Simulation summary

Q: What does r²SCAN+rVV10 give for substitutional bismuth on the manganese site in MnO₆WZn₂ (R3) (1 in 4) (remark: not the ground state; doubtful: it includes the strain energy of another functional's geometry)?
A: The substitution energy is 3.63 eV.

Task: estimate the PBEsol result for Mo substituting for Mn in Y2MnPt3Si4 (P-4m2) (1 in 4) (remark: doubtful: the cells may be in different spin or electronic states, so their differences needn't come from the stated change).
Answer: substitution energy 0.16 eV

Q: What does MS-B86bl give for substitutional tungsten on the titanium site in 211 MAX phase AlCTi₂ (1 in 16) (remark: doubtful: it includes the strain energy of another functional's geometry)?
A: The substitution energy is 0.79 eV.

Q: What does r2SCAN give for substitutional chlorine on the nitrogen site in copper nitride (Cu₃N) (Pm3̄m) (1 in 8) (remark: doubtful: two programs disagree under PBEsol)?
A: The substitution energy is 0.32 eV.

Q: What does r2SCAN give for substitutional scandium on the niobium site in A15 triniobium aluminide (Pm3̄n) (1 in 24)?
A: The substitution energy is 0.13 eV.

Task: estimate the HSE06 result for Sb substituting for Bi in Au6Sn2Bi (C2/c) (1 in 4).
Answer: substitution energy 0.10 eV

Task: estimate the PBEsol result for substitutional cadmium on the tungsten site in orthorhombic tungsten phosphide (1 in 16).
Answer: substitution energy 2.56 eV

Q: What does GAM give for Zn substituting for Al in Nb6PtAl (Pm-3) (1 in 4)?
A: The substitution energy is 0.96 eV.

Task: estimate the rev-vdW-DF2 result for substitutional gold on the indium site (4-fold site) in In₃S₄ (I4₁/amd) (1 in 12) (remark: doubtful: it includes the strain energy of another functional's geometry).
Answer: substitution energy 0.09 eV

Task: estimate the r2SCAN result for substitutional manganese on the iron site in FePt₅ (P6̄2m) (1 in 6).
Answer: substitution energy -0.68 eV

Q: What does WC give for substitutional chlorine on the nitrogen site in CaNRh (P4/mmm) (1 in 8) (remark: doubtful: it includes the strain energy of another functional's geometry)?
A: The substitution energy is 1.15 eV.

Q: What does PBEsol give for substitutional lead on the bismuth site in AlBi₂O₆Sc (P2₁/c) (1 in 8)?
A: The substitution energy is 1.10 eV.

Task: estimate the PBEsol result for substitutional vanadium on the molybdenum site in MoPt₂Si₃ (Pmc2₁) (1 in 4).
Answer: substitution energy 0.00 eV

Q: What does TPSS give for substitutional silicon on the sulfur site in cooperite (platinum(II) sulfide) (1 in 16) (remark: doubtful: it includes the strain energy of another functional's geometry)?
A: The substitution energy is 1.54 eV.

Task: estimate the r²SCAN+D4 result for substitutional selenium on the oxygen site (site 3 of 3) in F₂O₃Te₂ (P1̄) (1 in 12).
Answer: substitution energy 3.12 eV

Q: What does r²SCAN+D3(BJ) give for substitutional carbon on the arsenic site in As₂Cu₃Fr₃ (R3̄m) (1 in 8)?
A: The substitution energy is 3.68 eV.

Q: What does PBEsol give for substitutional iron on the iridium site (next to 10 Ir and 2 Mn) in Ir₈Mn (I4/mmm) (1 in 24)?
A: The substitution energy is 0.16 eV.

Q: What does r2SCAN give for Zn substituting for Nb (site 3 of 3) in Nb5Si3 (Fmmm) (1 in 20) (remark: doubtful)?
A: The substitution energy is 2.19 eV.

Task: estimate the PBEsol result for Na substituting for Ca in CaNiO3 (R-3c) (1 in 8).
Answer: substitution energy 4.63 eV

Task: estimate the HSE06 result for P substituting for Sb (site 6 of 8) in In3AlSb4 (Cm) (1 in 16) (remark: doubtful: it includes the strain energy of another functional's geometry).
Answer: substitution energy 0.04 eV

Task: estimate the MACE-MPA-0 (machine-learned potential) result for substitutional tin on the germanium site (site 4 of 4) in gadolinium pyrogermanate (Gd₂Ge₂O₇) (P1) (1 in 8).
Answer: substitution energy 1.37 eV

Q: What does mBEEF give for substitutional copper on the nickel site in δ-Al₃Ni₂ (1 in 18) (remark: doubtful: it includes the strain energy of another functional's geometry)?
A: The substitution energy is 0.86 eV.

Task: estimate the r2SCAN result for substitutional silicon on the aluminum site (next to 6 Ag and 4 Al) in Ag₇Al₅Y (C2) (1 in 10).
Answer: substitution energy 0.79 eV

Q: What does LDA give for substitutional copper on the nickel site (site 1 of 2) in CaNi₄O₈ (R3̄m) (1 in 8) (remark: doubtful: it includes the strain energy of another functional's geometry)?
A: The substitution energy is 1.10 eV.